DFT results

We ran r2SCAN+rVV10 on Hf4Al2CN [P-3m1] and found that its density of states within about 0.2 eV of the Fermi energy is 0.348 states/eV per atom. When Zn5TeSe4 [Immm] is calculated with r²SCAN, the density of states within about 0.2 eV of the Fermi energy is 0.151 states/eV per atom. We ran optB86b-vdW on AlNi [R-3m] and found that its density of states within about 0.2 eV of the Fermi energy is 0.397 states/eV per atom and its mean Fermi velocity ⟨v_F⟩ is 6.402 10⁵ m/s. We ran HSE06 on InGeBi [Cm] and found that its density of states within about 0.2 eV of the Fermi energy is 0.392 states/eV per atom and its mean Fermi velocity ⟨v_F⟩ is 11.82 10⁵ m/s. We ran r²SCAN on NbMo4Si [Amm2] (-1% uniaxial strain along [001]) and found that its density of states within about 0.2 eV of the Fermi energy is 0.785 states/eV per atom, its strain-induced change in total energy is 1.115 meV/atom and its uniaxial normal stress (compression negative) is -2.290 GPa. We ran PBEsol on Ag2HfAs2 [P-3m1] and found that its density of states within about 0.2 eV of the Fermi energy is 0.148 states/eV per atom. When TaMoPt6 [P-6m2] is calculated with r²SCAN, the density of states within about 0.2 eV of the Fermi energy is 0.510 states/eV per atom. When V2Ni2PtPd [Pmm2] (-1% biaxial strain in the (100) plane) is calculated with WC, the density of states within about 0.2 eV of the Fermi energy is 0.838 states/eV per atom, the strain-induced change in total energy is 3.303 meV/atom and the half-trace of the in-plane stress tensor (compression negative) is -4.414 GPa. When PtAg [P-6m2] is calculated with HSE06, the density of states within about 0.2 eV of the Fermi energy is 0.309 states/eV per atom and the mean Fermi velocity ⟨v_F⟩ is 11.18 10⁵ m/s. When NiCuTe [P4/nmm] is calculated with PBEsol, the density of states within about 0.2 eV of the Fermi energy is 0.492 states/eV per atom, the arithmetic mean of the Voigt and Reuss shear moduli is 38.52 GPa, the VRH-averaged elastic modulus E is 103.9 GPa, the c11 is 171.0 GPa, the c12 is 65.99 GPa and the c13 is 92.66 GPa. We ran LDA on Ga4GeBi2Se [I-42m] and found that its density of states within about 0.2 eV of the Fermi energy is 0.062 states/eV per atom. When In3BN2P2 [P-4m2] is calculated with vdW-DF-cx, the density of states within about 0.2 eV of the Fermi energy is 0.110 states/eV per atom.